Within HSE, Mn3CrO8 (R-3m) is found to have a calculated layer band gap of 2.27 eV. the Cs6GaSb3(001) surface (P2_1/m) (Cs termination above Cs and Sb) was studied in r2SCAN+rVV10, where its empty surface states below conduction bottom equals 0.49 eV and its tensile surface stress averaged over directions equals 0.5 N/m.